Calculated properties

Calculations on KMnO4 (space group #62) with DFT-r2SCAN yield a hydrostatic pressure coefficient of the energy gap of -42.4 meV/GPa, a computed band gap volume deformation potential of 0.88 eV, a computed rate of change of the minimum vertical gap with the natural logarithm of volume of 0.94 eV and a bulk modulus of elasticity of 20.7 GPa.

Calculations on YRe4Si2 (space group P42/mnm) with DFT-r2SCAN yield a N_4d(E_F) of Y in states/(eV·Y atom) of 0.44, a N_5d(E_F) of Re in states/(eV·Re atom) of 0.56 and a N_3p(E_F) of Si in states/(eV·Si atom) of 0.14.

With DFT-r2SCAN, we obtain for HfZrMo (space group I4mm) a plasma frequency of 4.41 eV, a √⟨v_F²⟩ of 3.71 ×10⁵ m/s, a ρλ of 9.97 ×10⁻¹⁶ Ω m², a lowest plasma frequency ω_p of 3.45 eV, an ω_p,max of 4.82 eV and a best-axis ρλ of 8.20 ×10⁻¹⁶ Ω m².

With DFT-r2SCAN, we obtain for U4Ru7As6 (space group #229) a D(E_F) with spin-orbit interaction of 0.59 per eV per atom.

Calculations on Y2Fe (space group #12) with DFT-r2SCAN yield an Y 4d PDOS per atom integrated over occupied states of 2.1, an E_F-referenced center of mass of the occupied Y 4d partial DOS of -1.36 eV, a Fe 3d PDOS per atom integrated over occupied states of 6.8 and an E_F-referenced center of mass of the occupied Fe 3d partial DOS of -2.32 eV.

Calculations on SrUF6 (space group Fm-3m) with r²SCAN+U yield an E_hull of 98 meV per atom and a volumetric mass density of 3.73 g/cm3.

Calculations on Mg12In6Ga (space group R-3) with DFT-r2SCAN yield a N_5s(E_F) of In in states/(eV·In atom) of 0.12, a N_5p(E_F) of In in states/(eV·In atom) of 0.53, a N_4s(E_F) of Ga in states/(eV·Ga atom) of 0.16 and a N_4p(E_F) of Ga in states/(eV·Ga atom) of 0.34.

Calculations on Hf2ZrPd4Sb4 (space group I-42m) with DFT-r2SCAN yield a bulk modulus of 114 GPa.

With DFT-r2SCAN, we obtain for Sc3Rh (space group #62) a magnetization M of 0.0 μ_B/atom.

Calculations on KMoH2Br8 (space group #2) with r²SCAN+U+rVV10 shifted to the HSE06 gap yield a computed offset of the absorption onset above the band gap of 0.06 eV, an absorption threshold for vertical transitions at α = 10 μm⁻¹ of 1.34 eV and an ideal solar conversion efficiency of a 0.5 micron thick PV cell without phonon-assisted absorption of 31.0 %.

With r²SCAN+rVV10, we obtain for Hg2AsCl2 (space group C2/m) an electron band mass of 0.31 m0.

With r²SCAN+rVV10, we obtain for C2H6KO6P (space group #14) a density of states effective mass for electrons of 13 m0, an effective conduction band density of states (300 K) of 1.1e+21 cm⁻³, an energy separation to the next conduction band of 0.00 eV, a hole effective mass of 19 m0, a hole DOS mass m_dh of 14 m0 and an effective density of states at the valence band edge at 300 K of 1.3e+21 cm⁻³.